Computed values

## ordered Hf0.5Ti0.5VO4, ultrathin sheet
RPBE results
formation energy per atom: -2.5 eV per atom

## NaLiNb2O6 (R3)
DFT-LDA results
remark: doubtful: it includes the strain energy of another functional's geometry
formation energy per atom: -2.8 eV per atom